Computed values

With PBE+D3, we obtain for ZnSe ((001)-plane biaxial strain: -2.4%, cell clamped out of plane) an energy difference ΔE with respect to the unstrained lattice of 12.83 meV atom⁻¹ and an average in-plane stress (σ_xx + σ_yy)/2 (tensile > 0) of -3.808 GPa.
Experimentally, unstrained AlSb (F-43m) has a shear modulus of 32.5 GPa (isotropic average) and a Young's modulus of 83 GPa (polycrystal, 298 K). Experimentally, unstrained AlSb (zincblende, F-43m) has a Poisson's ratio of 0.33. With DFT (PBEsol), we obtain for AlSb (+3% biaxial strain parallel to (110)) a Voigt–Reuss–Hill shear modulus of 28.45 GPa, a Young's modulus (Voigt–Reuss–Hill average) of 70.19 GPa, an energy difference ΔE with respect to the unstrained lattice of 17.60 meV atom⁻¹, an average in-plane stress (σ_xx + σ_yy)/2 (tensile > 0) of 3.101 GPa and a ν_VRH of 0.234.
With DFT (PBEsol), we obtain for L12 LaPd3 (Pm-3m) a ρ(300 K) of 7.4 uOhm cm.
Calculations on HfPtSi (F-43m) ((001)-plane biaxial strain: +2.4%, cell clamped out of plane) with GW (G0W0@PBE) yield a calculated E_g (direct) of 2.177 eV.
With DFT (PBEsol), we obtain for B2 IrAl a Voigt–Reuss–Hill shear modulus of 100.5 GPa, a Young's modulus (Voigt–Reuss–Hill average) of 265.6 GPa, a single-crystal elastic constant C11 of 331.5 GPa, a single-crystal elastic constant C12 of 208.0 GPa, a single-crystal elastic constant C44 of 139.2 GPa and a ν_VRH of 0.322.
With PBE+rVV10L, we obtain for B2 TiRu (Pm-3m) (+1% biaxial strain in the (001) plane) an ab-plane ρ × λ of 15.54 10⁻¹⁶ Ω m², a ρλ product along [001] of 15.31 10⁻¹⁶ Ω m², an energy difference ΔE with respect to the unstrained lattice of 3.991 meV atom⁻¹ and an average in-plane stress (σ_xx + σ_yy)/2 (tensile > 0) of 4.474 GPa.
With DFT (PBE), we obtain for WTaN2 (P3m1) (in the unit cell of WMoN2) a density of states within about 0.2 eV of the Fermi energy of 0.762 states/eV per atom and a Fermi velocity averaged over the Fermi surface of 2.660 10⁵ m/s.
In the lab, CaC2 (I4/mmm) shows a formation enthalpy of -59.8 kJ/mol (C11, 298 K). With r2SCAN+rVV10, we obtain for tetragonal CaC2 an E_form of -0.19 eV/atom.
Calculations on TiW3Al2C2 (P3m1) with DFT (PBEsol) (remark: without LO-TO splitting) yield a highest phonon wavenumber at q = 0 (without LO–TO splitting) of 711 cm-1.
Calculations on rock-salt BaTe (Fm-3m) (+1% biaxial strain parallel to (110)) with DFT (PBEsol) yield a hole effective mass (harmonic mean over directions) of 0.367 m0, a Voigt–Reuss–Hill shear modulus of 17.47 GPa, a Young's modulus (Voigt–Reuss–Hill average) of 43.99 GPa, an energy difference ΔE with respect to the unstrained lattice of 1.409 meV atom⁻¹ and an average in-plane stress (σ_xx + σ_yy)/2 (tensile > 0) of 0.576 GPa.
With PBEsol+D3(BJ), we obtain for InAl2PAs2 (P3m1) a calculated E_g (direct) of 0.909 eV.
With DFT (PBEsol), we obtain for CrW3 (Fm-3m) a B_0 of 309 GPa.
Calculations on NaNbN2 (R-3m) with DFT (PBE) yield a volume of 12.1 Å³/atom.
Calculations on TaAlRu2 (P4/mmm) with r2SCAN+rVV10 yield a calculated VBM–CBM gap of 0.00 eV.
With GFN1-xTB (tight binding), we obtain for B2NP (P3m1) (under +3.6% shear between [11-20] and [1-100]) an energy difference ΔE with respect to the unstrained lattice of 6.321 meV atom⁻¹ and a σ_shear of 6.230 GPa.
With LAK, we obtain for B2PSb (R3m) (+3% biaxial strain in the (0001) plane) a volume of 16.1 Å³/atom.